Ti3Si (Fm-3m) / HISS / volume per atom: 15.3 Å^3/atom
Ag3PS4 (Pmn2_1) / hybrid DFT (HSE06) / longest center-to-vertex distance in the P coordination polyhedron: 2.057 Å